## FeIn3Ti2O10 in P2_1, (100) facet, top layer O, then O and 2 O
r2SCAN+U results
empty surface state depth below EC: 0.13 eV
half the trace of the surface stress tensor (tensile positive): 2.8 N/m

## Sr2Cu(AsO4)2 in C2/m, (310) facet, top layer 3 O, then O
DFT (r2SCAN) results
empty surface state depth below EC: 0.66 eV
half the trace of the surface stress tensor (tensile positive): 1.0 N/m

## barium nickel tantalate in P-3m1, (0001) facet, top layer a half layer of Ni, then Ba
r2SCAN+U results
empty surface state depth below EC: 1.23 eV
half the trace of the surface stress tensor (tensile positive): -1.3 N/m

## chalcopyrite CdGeP2 in I-42d, (101) surface, ending in half a plane of P over Cd
DFT (r2SCAN) results
empty surface state depth below EC: 0.48 eV
half the trace of the surface stress tensor (tensile positive): 2.5 N/m

## FeAl2O4 in I41/amd, (001) surface, ending in half a plane of Fe over 2 O
r2SCAN+U results
empty surface state depth below EC: 0.89 eV
half the trace of the surface stress tensor (tensile positive): 2.5 N/m

## InRhO3 in Pnma, (001) facet, top layer 2 O, then O
DFT (r2SCAN) results
empty surface state depth below EC: 0.32 eV
half the trace of the surface stress tensor (tensile positive): 2.6 N/m

## BaCaAg2As2 in P-3m1, (01-12) facet, top layer Ag, then As
r2SCAN+rVV10 results
empty surface state depth below EC: 0.27 eV
half the trace of the surface stress tensor (tensile positive): 0.1 N/m

## pseudobrookite ferric titanate, (110) facet, top layer 2 O, then O
r2SCAN+U results
empty surface state depth below EC: 0.21 eV
half the trace of the surface stress tensor (tensile positive): 1.9 N/m

## lithium calcium germanate in I-42m, (101) facet, top layer a half layer of Ca, then O
DFT (r2SCAN) results
empty surface state depth below EC: 0.84 eV
half the trace of the surface stress tensor (tensile positive): -0.5 N/m

## CaCN2 in Pnma, (011) surface, ending in N over CaC
DFT (r2SCAN) results
empty surface state depth below EC: 0.35 eV
half the trace of the surface stress tensor (tensile positive): 0.0 N/m

## Mg(BF4)F in C2/c, (100) facet, top layer F, then MgBF3
DFT (r2SCAN) results
empty surface state depth below EC: 0.12 eV
half the trace of the surface stress tensor (tensile positive): 0.5 N/m

## Zn2MnTa2O8 in C2/c, (010) surface, ending in 4 O over 2 O
r2SCAN+U results
empty surface state depth below EC: 0.63 eV
half the trace of the surface stress tensor (tensile positive): 0.9 N/m

## Si2BP in I-42d, (101) facet, top layer a half layer of Si, then P
DFT (r2SCAN) results
empty surface state depth below EC: 0.29 eV
half the trace of the surface stress tensor (tensile positive): 4.4 N/m

## Pb(OH)Cl in Pnma, (101) surface, ending in Cl over H
DFT (r2SCAN) results
empty surface state depth below EC: 0.23 eV
half the trace of the surface stress tensor (tensile positive): 0.4 N/m

## AgHfO(PO4) in C2/c, (110) surface, ending in Ag (out of AgP) over O, P (out of AgP) and O
DFT (r2SCAN) results
empty surface state depth below EC: 0.13 eV
half the trace of the surface stress tensor (tensile positive): 2.3 N/m

## CoPtF6 in R-3, (01-12) facet, top layer F, then 2 F
r2SCAN+U results
empty surface state depth below EC: 0.18 eV
half the trace of the surface stress tensor (tensile positive): 0.5 N/m